[r2SCAN+rVV10] α-cristobalite SiO2(101) with 4.9 single silanols per nm², reaction O-In(NMe2)2* + H2O → O-In(NMe2)(OH)* + HNMe2 (co-reactant's ligand exchange; following O-H* + In(NMe2)3 → O-In(NMe2)2* + HNMe2; the grafted In is bonded to one O and one OH of the surface), 1.63 nm² cell (remark: the starting surface has a lower form): calculated gap between the highest occupied and lowest unoccupied levels of the unreacted thin slab (surface states included) = 3.74 eV, calculated thin-slab band gap with surface states for the activated complex = 3.95 eV, calculated HOMO–LUMO gap of the thin slab after reaction (including surface states, any gaseous by-product removed) = 3.99 eV